Compound, Space group, System, Method, Remark, Result
diamond cubic silicon, -, "H_i–B_Si complex, charge-state-specific ground-state geometry", r²SCAN, -, "defect relaxation volume for q = 0 -6.9 Å^3; biaxial strain coefficient of the formation energy, (001) plane, tensile strain positive, charge state q = 0 53 meV/%; strain sensitivity of the defect formation energy under [110] uniaxial tensile stress, signed minimum over orientations (q = 0) 4 meV/%; strain derivative of the defect formation energy for uniaxial stress along [110] (tensile strain positive), charge state 0, maximum over defect orientations 46 meV/%"
IGZO, P2/m, "Zr_Ga center, cation-ordered supercell, global-minimum configuration found per charge state", HSE, not checked against measurements, "trace of the relaxation volume tensor for q = +1, E_F at the VBM 12.0 Å^3; relaxation volume for q = +1, E_F at the CBM 15.7 Å^3; linear strain dependence of the formation energy under in-plane biaxial tension on (001), defect charge +1, Fermi level pinned at the valence band edge 47 meV/%; strain sensitivity of the charged-state formation energy at the VBM, q = +1, uniaxial tensile stress along [100], signed per unit tensile strain 17 meV/%"
wurtzite aluminum nitride, -, "H_i–C_N complex, charge-state-specific ground-state geometry", r²SCAN, not checked against measurements, "defect relaxation volume for q = 0 4.9 Å^3; biaxial strain coefficient of the formation energy, (001) plane, tensile strain positive, charge state q = 0 -78 meV/%; strain sensitivity of the defect formation energy under [100] uniaxial tensile stress, signed minimum over orientations (q = 0) -58 meV/%; strain derivative of the defect formation energy for uniaxial stress along [100] (tensile strain positive), charge state 0, maximum over defect orientations -13 meV/%"
Al-Ni compound Al3Ni, Pnma, "chlorine displaced off-center from the aluminum lattice site, the 8d Al site", r²SCAN, -, "relaxation volume in a 192-site supercell 8.4 Å^3; separation between the defect atom and its nearest Ni neighbour 2.26 Å; displacement of the Cl defect atom from its site center 0.93 Å; Q_Bader(Cl), defect atom -1.01 e"
rock-salt magnesium oxide, -, "Co_Mg center, charge-state-specific ground-state geometry", HSE, not checked against measurements, defect relaxation volume for q = 0 0.7 Å^3
trinickel silicide, Pm-3m, "one F atom captured by the Si monovacancy, F adjacent to 12 Ni", r²SCAN, "rough, from a coarse k-mesh", defect relaxation volume 1.8 Å^3
zinc-blende AlAs, F-43m, "As on Al's site, in its lowest form at each charge", DD-r2SCAN, not checked against measurements, "trace of the relaxation volume tensor for q = +1, E_F at the VBM 5.4 Å^3; relaxation volume for q = +1, E_F at the CBM 2.5 Å^3; linear strain dependence of the formation energy under in-plane biaxial tension on (001), defect charge +1, Fermi level pinned at the valence band edge -28 meV/%; strain sensitivity of the charged-state formation energy at the VBM, q = +1, uniaxial tensile stress along [110], signed per unit tensile strain -14 meV/%"
CsCl-type nickel monoaluminide, -, S_Ni center, RPBE, not checked against measurements, "defect relaxation volume 7.2 Å^3; dE_f/dε for biaxial strain in the (001) plane, tension positive -46 meV/%; dE_f/dε (uniaxial stress ∥ [100], tensile ε > 0) -14 meV/%"
alpha-tantalum, -, V_Ta center, GGA-PBEsol, this method missed its lab check, "defect relaxation volume -7.8 Å^3; dE_f/dε for biaxial strain in the (110) plane, tension positive 97 meV/%; dE_f/dε (uniaxial stress ∥ [100], tensile ε > 0) 27 meV/%"
4H-silicon carbide, -, "V_C–F_C complex, charge-state-specific ground-state geometry", DD-r2SCAN, not checked against measurements, "trace of the relaxation volume tensor for q = +1, E_F at the VBM 3.1 Å^3; relaxation volume for q = +1, E_F at the CBM 3.6 Å^3; linear strain dependence of the formation energy under in-plane biaxial tension on (001), defect charge +1, Fermi level pinned at the valence band edge 85 meV/%; rate of change of the formation energy with uniaxial-stress tensile strain along [100], q = +1, Fermi energy at the valence band edge, lowest value over orientations -59 meV/%; max. dE_f/dε over orientations (uniaxial stress ∥ [100], tensile ε > 0, q = +1, E_F = E_VBM) 219 meV/%"
diamond-cubic germanium, Fd-3m, "Ti_Ge center, charge-state-specific ground-state geometry", HSE, -, "defect relaxation volume for q = 0 7.3 Å^3; biaxial strain coefficient of the formation energy, (001) plane, tensile strain positive, charge state q = 0 -43 meV/%; dE_f/dε (uniaxial stress ∥ [110], tensile ε > 0, q = 0) -21 meV/%"
Au, Fm-3m, Mn on Au's site, GGA-PBEsol, this method missed its lab check, "defect relaxation volume -2.3 Å^3; dE_f/dε for biaxial strain in the (111) plane, tension positive 16 meV/%; dE_f/dε (uniaxial stress ∥ [100], tensile ε > 0) 2 meV/%"